First-principles data

gas-phase proton-transfer reaction SiF3NH2 + NH3 → SiF2(NH2)2 + HF | ωB97X-D3(BJ) | Si-N distance (new bond, first product): 1.69 Å | Mayer bond order of the new Si-N bond in the first product: 1.26 | partial atomic charge (Hirshfeld) on Si in product 1: 0.55 e | newly formed H–F bond distance in product 2: 0.93 Å | MBO(H–F) for the new bond in the second product: 0.97
second transition state in the aqueous cleavage of the Si-N bond of Si(CH3)(OH)2-NHSiH3 (a cluster model of SiCN) by HF2⁻ with NH4⁺, 3 further explicit waters, etchant at 1 mol/L, its parts already together, associative path; at this point: H transfer | B3LYP-D4/C-PCM | Si–N distance to the leaving group: 1.818 Å | modulus of the imaginary frequency ωi: 837 1/cm
the first transition state in the aqueous cleavage of the Si-N bond of Si(NH2)3-NH2 (a cluster model of silicon nitride) by HF, 2 further explicit waters, etchant at 1 mol/L, associative path; at this point: Si-F forms | B3LYP-D4/C-PCM | Si–N distance to the leaving group: 1.732 Å | modulus of the imaginary frequency ωi: 160 1/cm | silicon–fluorine separation along the forming bond: 2.292 Å | angle between the incoming and leaving groups at the reaction center: 177 degrees
fifth transition state in the aqueous cleavage of the Si-N bond of Si(NH2)2(OH)-NHSiH3 (a cluster model of silicon nitride) by acid hydrolysis with H3O⁺, 2 further explicit waters, etchant at 1 mol/L, associative path; at this point: Si-N breaks | B3LYP-D4/C-PCM | Si–N distance to the leaving group: 2.562 Å | modulus of the imaginary frequency ωi: 113 1/cm